Within SevenNet-0 (machine-learned potential), Zr2SiN4 (R3m) is found to have an average volume per atom of 12.1 Å3/atom.
Within B3LYP, cubic TiBaO3 (biaxial ε_∥ = +1.2%, (001) plane) is found to have a computed band gap of 3.24 eV. Measurements on unstrained TiBaO3 (Pm-3m) find a band gap of 3.41 eV (thermal gap from high-temperature equilibrium conductivity (above 600 C), conductivity minimum vs PO2).
rock-salt GaN (Fm-3m) was studied in LDA, where its compression modulus equals 244 GPa. Measurements on it find a bulk modulus of 208 GPa (NaCl type, high-pressure phase, equation-of-state fit, high-pressure X-ray diffraction).
Within TPSS, pyrite-type RuS2 (Pa-3) (+0.75% biaxial strain in the (001) plane) is found to have a computed band gap of 0.77 eV. When unstrained RuS2 (Pa-3) is measured, the band gap is 1.3 eV (indirect).
Within HSE06@PBE, CsRbO (cesium rubidium oxide) (F-43m) (biaxial ε_∥ = -1.5%, (001) plane) is found to have a computed band gap of 3.17 eV.
Within SevenNet-0 (machine-learned potential), SnPbOBr2 (Immm) is found to have an enthalpy of formation of -1.07 eV per atom.
In6P5As (P3m1) was studied in PW91 (remark: doubtful: the gap is so narrow that the bands may be crossed or inverted), where its computed band gap equals 0.13 eV.
Li2PbTa2O7 (I4/mmm) was studied in PBEsol, where its enthalpy of formation equals -2.52 eV per atom.